According to r²SCAN, ErRuGa3 [Pm-3m] has a modulus of rigidity (G) of 66.1 GPa, an elastic modulus of 168 GPa, a Poisson ratio (ν) of 0.28, a mass per unit volume of 9.31 g/cc, a K of 125 GPa and a universal anisotropy index A^U of 0.56.
According to r²SCAN, Ho5Au2Sb [I4/mcm] has a volume-specific absorption cross-section σ_abs/V of a small sphere in H₂O (400–700 nm) of 24 μm²/μm³ and a volume-specific absorption cross-section σ_abs/V of a small sphere in H₂O (700–1350 nm) of 6.1 μm²/μm³.
According to r²SCAN, Mg6Rh2Pd [P-3m1] has a Rh 4d electron count per atom (filled states) of 9.0, a band center ε_4d − EF of occupied Rh states of -2.11 eV, a Pd 4d electron count per atom (filled states) of 9.7 and a band center ε_4d − EF of occupied Pd states of -3.44 eV.
According to r²SCAN, CoGa2Al6 [Immm] has an ε2 at 0.5 eV excluding the intraband (Drude) term of 45, an ε2 at 0.75 eV excluding the intraband (Drude) term of 23, an ε2 at 1 eV excluding the intraband (Drude) term of 13, an ε2 at 1.25 eV excluding the intraband (Drude) term of 12, an ε2 at 1.5 eV excluding the intraband (Drude) term of 11 and an ε2 at 2 eV excluding the intraband (Drude) term of 22.
At the r²SCAN level, La2IrPdGe4 [Amm2] shows a La 5d electron count per atom (filled states) of 2.1, a band center ε_5d − EF of occupied La states of -2.47 eV, a La 4f electron count per atom (filled states) of 0.2, a band center ε_4f − EF of occupied La states of -1.75 eV, an Ir 5d electron count per atom (filled states) of 8.0 and a band center ε_5d − EF of occupied Ir states of -2.96 eV.
At the r²SCAN level, YbHCl [P4/nmm] shows an electric field gradient (EFG) Vzz at hydrogen nuclei of 0.028 ×10²¹ V/m², a H-site field-gradient asymmetry parameter of 0.00, a H NQCC (absolute value) of 0.0019 MHz, a H NQR frequency ν_NQR (highest line) of 0.0014 MHz, an electric field gradient (EFG) Vzz at chlorine nuclei of -1.55 ×10²¹ V/m² and a Cl-site field-gradient asymmetry parameter of 0.00.
At the r²SCAN level, Cr3Rh5 [Cmmm] shows a μ0M of 0.17 T and a degree of spin polarisation at the Fermi energy of 11 %.
According to r2SCAN+rVV10, YHIBr [R3m] has an average volume per atom of 24 Å³ per atom.
According to r²SCAN, GdMo2Al4 [I4/mmm] (remark: metallic, and in good metals electrons carry most of the heat) has a Pugh's ductility index (B/G) of 1.53, a longitudinal sound velocity of 6.43 km s⁻¹, a speed of sound (transverse waves) of 3.80 km s⁻¹, an average acoustic velocity of 4.21 km s⁻¹, a Debye temperature θD of 484 K and a glass limit of κ_lat of 1.2 W/m·K.
According to r²SCAN, ZrIrPt2 [P4/mmm] (remark: metallic, and in good metals electrons carry most of the heat) has a Pugh's ductility index (B/G) of 2.04, a longitudinal sound velocity of 4.93 km s⁻¹, a speed of sound (transverse waves) of 2.69 km s⁻¹, an average acoustic velocity of 3.00 km s⁻¹, a Debye temperature θD of 354 K and a glass limit of κ_lat of 0.91 W/m·K.
At the r²SCAN level, V5W4 [P-3m1] shows a shortest V–W bond length of 2.63 Å, a nearest-neighbour W–W distance of 2.63 Å and a nearest-neighbour V–V distance of 2.64 Å.
According to r2SCAN+rVV10, C16H14NPS2 [Pc] has a CBM effective mass of 14.00 m_e.
According to r²SCAN, Li8Sb2S [Immm] has an energy offset between the first and second valence bands of 0.21 eV.
According to r²SCAN, Rb4Hg2O [C2/m] has a plasma energy of 1.91 eV, an RMS Fermi velocity of 4.33 ×10⁵ m/s, a ρ·λ of 62.4 ×10⁻¹⁶ Ω m², a minimum plasma frequency of 0.90 eV, a maximum Drude plasma frequency of 2.89 eV and a ρ0λ along the best axis of 28.4 ×10⁻¹⁶ Ω m².
According to r²SCAN, Ti4SnC2Sb [P-6m2] (remark: metallic, and in good metals electrons carry most of the heat) has a Pugh's ductility index (B/G) of 1.80, a longitudinal sound velocity of 6.31 km s⁻¹, a speed of sound (transverse waves) of 3.57 km s⁻¹, an average acoustic velocity of 3.97 km s⁻¹, a Debye temperature θD of 480 K and a glass limit of κ_lat of 1.2 W/m·K.
According to r²SCAN, ZrNbAl6 [P4/mmm] has a volume-specific absorption cross-section σ_abs/V of a small sphere in H₂O (400–700 nm) of 7.8 μm²/μm³ and a volume-specific absorption cross-section σ_abs/V of a small sphere in H₂O (700–1350 nm) of 3.7 μm²/μm³.
At the r²SCAN level, CsAc(CO3)2 [C2/c] shows an energy offset between the first and second valence bands of 0.00 eV.
According to r2SCAN+rVV10, C10H16 [P-421c] has a Pugh's ductility index (B/G) of 1.63, a longitudinal sound velocity of 4.16 km s⁻¹, a speed of sound (transverse waves) of 2.42 km s⁻¹, an average acoustic velocity of 2.69 km s⁻¹, a Debye temperature θD of 417 K and a glass limit of κ_lat of 1.4 W/m·K.
At the HSE level, CaFe2O2(PO4)2 [Fddd] shows a size of the largest magnetic moment inside any iron atomic sphere of 3.69 μB and a size of the largest magnetic moment inside any oxygen atomic sphere of 0.28 μB.
According to r²SCAN, Zr3Ni2PtAl3 [P-62m] has an Al 3p electron count per atom (filled states) of 2.4 and a band center ε_3p − EF of occupied Al states of -2.95 eV.
At the r2SCAN+rVV10 level, SrCuAgSb2 [I-4m2] shows a PDOS(EF) of strontium 4d orbitals per eV per atom of Sr of 0.34, a PDOS(EF) of copper 3d orbitals per eV per atom of Cu of 0.095, a PDOS(EF) of silver 4d orbitals per eV per atom of Ag of 0.064, a PDOS(EF) of antimony 5s orbitals per eV per atom of Sb of 0.069 and a PDOS(EF) of antimony 5p orbitals per eV per atom of Sb of 0.52.
At the r²SCAN level, Y4Pt2Zn [R-3m] shows a 450 nm reflectance of 30 %, a 550 nm reflectance of 47 %, a 633 nm reflectance of 58 % and a 650 nm reflectance of 59 %.
At the r2SCAN+U shifted to the HSE06 gap level, ZnCrF5 [P2_1/c] shows a refractive index in the long-wavelength limit of 1.54, a clamped-ion dielectric permittivity ε(∞) of 2.38, an index of refraction n for 589 nm light of 1.56, an optical birefringence (λ → ∞) of 0.023, a birefringence at 589 nm of 0.023 and a V-number of 58.
According to r2SCAN+U+rVV10, HgCrCl3 [R-3] has a ρ × λ (worst axis) of 747 ×10⁻¹⁶ Ω m² and a spin polarisation of the current of 18 %.